Calculated properties

clean Ru(0001), intact adsorbed MoO2Cl2, adsorbed at an areal density of 0.99/nm² / r2SCAN on r2SCAN+rVV10 geometries (remark: partly dissociated, with a bond stretched by over 18%; at best metastable, as a reacted form is lower) / surface work function in the presence of the adsorbate 4.93 eV
TiN(111), with a full layer of O in the places of the next N, and H on one O in three versus methylated amorphous SiO2 (a model of SiOCH), with 2.8 Si-CH3 and 1.4 OH per nm², initial uptake of bis(ethylcyclopentadienyl)ruthenium after the inhibitor bis(dimethylamino)dimethylsilane (100 Pa; a full layer wherever it stays), p$_{precursor}$ = 10 Pa / transition-state theory on r2SCAN+rVV10 (no better than guessing on published processes) (remark: this method missed its lab check on sticking probabilities; first steps on ideal surfaces, not a film's selectivity; one patch of a glass that a learned potential made; the limits are for a further step that takes 1 s or no time; the slab may have a lower form; this approach missed its lab check on selectivity; uptake on SiOCH may be too high; uptake on oxidised TiN is rough) / lower bound on log10 of the oxidized TiN:SiOCH uptake-rate ratio at 150 °C 11.5 / upper limit of lg(R_TiN,ox/R_SiOCH) at T = 150 °C 28.1
bixbyite In$_{2}$O$_{3}$, potassium atom occupying an indium lattice site, In(S$_{6}$) site, q = -2, without phonon-carrier scattering, n$_{def}$ = 1e20 cm⁻³ / r2SCAN + T-matrix and Boltzmann transport (remark: this method missed its lab check on dopants that give free carriers; rough, as an atom is too loosely held to be harmonic) / κ$_{L}$ (300 K, defect mass perturbation only) 12.9 W/m·K
amorphous InGaZnO4 of low density (5.24 g/cm³), In atom (with a share of the trapped electrons; neighbours O at 2.27, 2.41 and 2.46 Å; nearest metal Ga at 3.30 Å; 2.51 Å from the defect) at interstitial H (charge -1; as a hydroxyl; nearest metals Zn at 2.5 Å, In at 2.5 Å, In at 2.6 Å, Zn at 2.6 Å and In at 3.6 Å) / r²SCAN (remark: a learned potential made the glass; metals trap two of the electrons, and in HSE06 such forms are almost never as stable as charge +1; includes a lasting rearrangement of the glass) / s-electron gain inside the atomic sphere vs. the same atom with no defect 0.42
atomic H adsorbed on InP(100)-(2×2), ending in P dimers with one H each, areal density of adsorbates: 0.72 nm⁻² / r2SCAN+rVV10 (remark: a self-trapped state could be lower; the gap nearly closes, so it's sensitive to the cell and method) / shortest bond length between an H atom of the adsorbate and an P atom of the surface 1.41 Å
GaSb (space group F-43m), Frank partial of interstitial type, Burgers vector 1/3⟨111⟩, line along ⟨110⟩, fault plane (111), lowest core structure found, dipole array with cores 22 Å apart / HSE06 on r2SCAN geometries (remark: not checked against measurements; the cell has little or no gap, so it may not be converged) / total energy per unit length of dislocation line, E$_{core}$ + E$_{el}$ + E$_{SF}$, Ga/Sb core average 0.856 eV/Å
intermediate formed when Ta(CH$_{3}$)$_{3}$Cl$_{2}$ undergoes gas-phase ligand exchange with BH$_{3}$ to yield TaH(CH$_{3}$)$_{2}$Cl$_{2}$ and BH$_{2}$CH$_{3}$, singlet spin state, old bonds retained alongside the new / PBE0-D3(BJ)//ωB97X-D3(BJ) (remark: not checked against measurements) / 298 K enthalpy referenced to the isolated reactants -90.6 kJ mol⁻¹
gas-phase dissociative electron attachment e⁻ + FeCp(SiH3)(CO)2 → Fe(SiH3)(CO)2 + Cp⁻ / PBE0-D3(BJ)//ωB97X-D3(BJ) (remark: not checked against measurements; the double hybrid and the other functionals disagree; a ground state's spin is unsure) / thermodynamic threshold (T = 0 K) 2.37 eV
*(CH$_{3}$)$_{3}$CNH → *(CH$_{3}$)$_{3}$CN + *H on Mo$_{5}$Si$_{3}$(110) (Si-terminated) / rev-vdW-DF2 / breaking N-H bond distance at the TS 1.52 Å / absolute value of the transition-state imaginary frequency, frozen slab 1218 cm-1 / q$_{ads}$(TS), net Bader charge -0.94 e / ΔE$_{ZPE}$‡ for the forward reaction -0.20 eV
V_O + H near the interface of a-Al$_{2}$O$_{3}$ on a-InGaZn$_{4}$O$_{7}$, z = 2.2 Å into amorphous InGaZn$_{4}$O$_{7}$, with z = 0 at interface 1 / HISS (remark: one site in one model; a lower structure may be missing; the passivant doesn't stay bonded at the defect; includes a wider rearrangement of the stack; its depth differs with its charge; not checked against measurements) / ΔE$_{pass}$ relative to H$_{2}$ molecules, E$_{F}$ at mid-gap of a-InGaZn$_{4}$O$_{7}$ (negative = exothermic) -1.24 eV
Pt_4 adsorbed on pristine β-Si$_{3}$N$_{4}$(0001), no chemical reaction with the support / HSE06+D3(BJ)//r2SCAN+rVV10 (remark: the same calculation in r2SCAN+rVV10 missed its lab check; the surface is metastable, as it has a lower form) / energy of the heaped or upright form less the flat-lying form 1.01 eV
rutile-structured TiO$_{2}$ with 1 erbium substituted for titanium and 1 interstitially incorporated hydrogen per 8 formula units, lowest-energy arrangement identified, unstressed, P1, a ≤ b in the ideal rutile setting, single-domain constant-strain response at 0 K / r2SCAN+rVV10 with PBEsol's Born charges and ε∞ (remark: this method missed its lab check; the cell is polar, so this may be a frozen ferroelectric's response; undoped rutile TiO2 comes out much too soft) / average total (electronic + ionic) dielectric constant 69.9 / static ε$_{r}$ (E ∥ a) 65.5 / zero-frequency dielectric constant for E ∥ b 69.1 / static dielectric constant along c 75.0
(Y, Nb)-codoped t-ZrO$_{2}$ (P42/nmc) with dopants on 6.25% and 6.25% of cation sites, respectively, film constrained in plane to the (001) net of the polar phase, biaxially strained by 0%, own lowest-energy orientation, alloy modeled by one Zr$_{28}$Y$_{2}$Nb$_{2}$O$_{64}$ SQS / r2SCAN+rVV10 / effective coordination number of Y 7.6 / average bond length of Y 2.307 Å / effective coordination number of Zr 6.4 / average bond length of Zr 2.146 Å / effective coordination number of Nb 4.4 / average bond length of Nb 1.926 Å
α-cristobalite SiO$_{2}$(101) surface with 4.9 single silanols/nm², etch step (*O)2SiF2 + NH3(g) → (*O)SiF2(NH2) + *OH (NH3 breaking the Si-O back bond; once the site has reacted with 1 HF), A$_{cell}$ = 1.63 nm² / HSE06-D3(BJ)//r2SCAN+rVV10 (remark: not checked against measurements) / reactant adsorption energy (negative if bound) -0.69 eV / reaction energy ΔE$_{r}$ (product relative to isolated reactants) 0.27 eV / energy change on forming the product from the separated reactants at the most favourable site identified 0.13 eV
(21-33)-twin boundary in A3-structured Ti / r²SCAN (remark: not checked against measurements; r2SCAN puts another bulk phase lower; a lower structure may exist; may depend on the cell's size; the boundary is a wide layer) / W$_{sep}$ referenced to bulk-cut surfaces after relaxation 3.46 J m⁻²
gaseous RuO(C2H5)Cp(CO) / ωB97X-D3(BJ) / permanent electric dipole moment (μ) 3.42 D